Hf substituting for La in LaIr2 [Fd-3m] (1 in 8) was studied in PBEsol, where its density of states within about 0.4 eV of the Fermi level equals 0.726 states/eV per atom.